Simulation summary

Si(111):H with a single H on every topmost Si atom, O atom (in C3H7O; bonded to C, and to Si of the surface) of reacted acetone (turned into C3H7O (with H from the slab, on Si)), adsorbed at a surface density of 0.87 × 10¹⁴ per cm² by HSE06 ΔSCF on r²SCAN+rVV10 geometries (remark: not checked against measurements; other products may be lower) -> core-level O 1s binding-energy shift (relative to O bonded to C in gaseous acetone) -1.76 eV